DFT results

According to r2SCAN+rVV10, trigonal Cl4I2Pb3 [#164] (remark: without LO-TO splitting) has a highest Γ-point phonon frequency of 183 cm^-1.
At the DFT-r2SCAN level, tetragonal Be2S4Si [#121] (remark: without LO-TO splitting) shows a highest Γ-point phonon frequency of 581 cm^-1.
According to r2SCAN+rVV10, orthorhombic AuNaTe [#62] (remark: without LO-TO splitting) has a highest Γ-point phonon frequency of 195 cm^-1.
At the DFT-r2SCAN level, tetragonal lutetium oxide chloride (LuOCl) [#129] (remark: without LO-TO splitting) shows a highest Γ-point phonon frequency of 590 cm^-1.